{"compound": "stibnite Sb2S3", "system": "I-on-S substitution (IS), 4c site, 3-fold coordinated by antimony, average site–Sb distance 2.63 Å", "method": "r²SCAN+rVV10 with HSE06 band edges", "remark": "this method missed its lab check", "maximum stable charge state, q_max [e]": 1, "minimum stable charge q_min [e]": -1}
{"compound": "triclinic ordered GeSe0.25S0.75", "space_group": "P-1", "system": "Sb-on-Se substitution (SbSe), ordered alloy", "method": "hybrid DFT (HSE06)", "remark": "a charge may not be stable; a further charge may be stable; not checked against measurements", "maximum stable charge state, q_max [e]": 3}
{"compound": "tetragonal ordered Ga0.5Al0.5Sb", "space_group": "P-4m2", "system": "Se-on-Sb substitution (SeSb), ordered alloy", "method": "DD-RSH-CAM", "remark": "this method missed its lab check", "maximum stable charge state, q_max [e]": 1, "minimum stable charge q_min [e]": 0.00}
{"compound": "monoclinic Al7BN8", "space_group": "Cm", "system": "Ce-on-Al substitution (CeAl), alloy with ordered site occupancy, 4b crystallographic site with 4 adjacent nitrogen atoms, 1.90 Å away on average", "method": "hybrid DFT (HSE06)", "remark": "a charge may not be stable; not checked against measurements", "maximum stable charge state, q_max [e]": 2}
{"compound": "cubic ordered Ga0.75Al0.25P", "space_group": "P-43m", "system": "Mo-on-Ga substitution (MoGa), ordered alloy", "method": "DD-RSH-CAM", "maximum stable charge state, q_max [e]": 1, "minimum stable charge q_min [e]": -1}
{"compound": "tetragonal HfO2", "system": "Cd-on-Hf substitution (CdHf)", "method": "DD-RSH-CAM", "remark": "a further charge may be stable", "maximum stable charge state, q_max [e]": 0.00, "minimum stable charge q_min [e]": -2}
{"compound": "tetragonal BaTiO3", "space_group": "P4mm", "system": "Ag on Ba's site", "method": "r²SCAN with HSE06 band edges", "remark": "the perfect host is probably unstable at 0 K; a further charge may be stable; this method missed its lab check", "maximum stable charge state, q_max [e]": 1, "minimum stable charge q_min [e]": -1}
{"compound": "ferroelectric LiTaO3", "space_group": "R3c", "system": "Fe-on-Ta substitution (FeTa)", "method": "r²SCAN with HSE06 band edges", "remark": "a further charge may be stable; the carriers may be the host's own; a charge may not be stable; this method missed its lab check", "maximum stable charge state, q_max [e]": 5}
{"compound": "tetragonal MgF2", "system": "Ir-on-Mg substitution (IrMg)", "method": "hybrid DFT (HSE06)", "maximum stable charge state, q_max [e]": 2}
{"compound": "quartz-type GeO2", "system": "Cd-on-Ge substitution (CdGe)", "method": "DD-RSH-CAM", "remark": "the carriers may be the host's own; a charge may not be stable; a further charge may be stable", "maximum stable charge state, q_max [e]": 4}
{"compound": "InAl3As4", "space_group": "P-43m", "system": "Sn on Al's site, an ordered alloy", "method": "DD-RSH-CAM", "remark": "a lower state may be missing; a further charge may be stable; this method missed its lab check", "maximum stable charge state, q_max [e]": 1, "minimum stable charge q_min [e]": -1}
{"compound": "Cu2O", "space_group": "Pn-3m", "system": "Pb on Cu's site", "method": "hybrid DFT (HSE06)", "maximum stable charge state, q_max [e]": 1, "minimum stable charge q_min [e]": 0.00}
{"compound": "cubic ordered Mg0.75Cd0.25Te", "space_group": "P-43m", "system": "Al-on-Mg substitution (AlMg), ordered alloy", "method": "hybrid DFT (HSE06)", "remark": "a further charge may be stable; this method missed its lab check", "maximum stable charge state, q_max [e]": 1, "minimum stable charge q_min [e]": -1}
{"compound": "luzonite Ga0.75Al0.25As", "space_group": "P-43m", "system": "Ni interstitial defect (Ni_i), ordered alloy", "method": "hybrid DFT (HSE06)", "remark": "a lower state may be missing; this method missed its lab check", "maximum stable charge state, q_max [e]": 1, "minimum stable charge q_min [e]": 0.00}
{"compound": "As2Se3", "space_group": "C2/m", "system": "Sr on As's site, on the 4i site with 3 Se neighbours at a mean 2.47 Å", "method": "r²SCAN+rVV10 with HSE06 band edges", "remark": "this method missed its lab check", "maximum stable charge state, q_max [e]": 0.00, "minimum stable charge q_min [e]": -1}
{"compound": "orthorhombic ordered Mg0.5Zn0.5O", "space_group": "Pmc21", "system": "Nb-on-Mg substitution (NbMg), ordered alloy", "method": "hybrid DFT (HSE06)", "remark": "a further charge may be stable", "maximum stable charge state, q_max [e]": 3, "minimum stable charge q_min [e]": 0.00}
{"compound": "bixbyite In2O3", "space_group": "Ia-3", "system": "Mg on In's site, on the 24d site with 6 O neighbours at a mean 2.19 Å", "method": "r²SCAN with HSE06 band edges", "remark": "this method missed its lab check", "maximum stable charge state, q_max [e]": 1, "minimum stable charge q_min [e]": -1}
{"compound": "cubic SrTiO3", "space_group": "Pm-3m", "system": "Be on Ti's site", "method": "hybrid DFT (HSE06)", "remark": "a further charge may be stable", "maximum stable charge state, q_max [e]": 2, "minimum stable charge q_min [e]": -2}
{"compound": "zinc-blende CdTe", "system": "Ru interstitial defect (Ru_i)", "method": "DD-RSH-CAM", "remark": "a lower state may be missing; this method missed its lab check", "maximum stable charge state, q_max [e]": 2, "minimum stable charge q_min [e]": 0.00}
{"compound": "cubic ordered In0.25Al0.75P", "space_group": "P-43m", "system": "Pd-on-Al substitution (PdAl), ordered alloy", "method": "r²SCAN with HSE06 band edges", "remark": "a charge may not be stable", "maximum stable charge state, q_max [e]": 2}
{"compound": "triclinic ordered GeSe0.75S0.25", "space_group": "P-1", "system": "Au interstitial defect (Au_i), ordered alloy", "method": "DD-RSH-CAM", "remark": "a lower state may be missing; a further charge may be stable; this method missed its lab check", "maximum stable charge state, q_max [e]": 1, "minimum stable charge q_min [e]": 0.00}
{"compound": "3R-MoS2", "system": "Ag-on-Mo substitution (AgMo)", "method": "r²SCAN+rVV10 with HSE06 band edges", "remark": "a charge may not be stable", "maximum stable charge state, q_max [e]": 1}
{"compound": "CdI2-type HfS2", "system": "Ag-on-Hf substitution (AgHf)", "method": "DD-RSH-CAM", "remark": "a charge may not be stable", "maximum stable charge state, q_max [e]": 1}
{"compound": "MgZn3Se4", "space_group": "P-43m", "system": "Rh on Zn's site, an ordered alloy", "method": "r²SCAN with HSE06 band edges", "remark": "a charge may not be stable", "maximum stable charge state, q_max [e]": 2}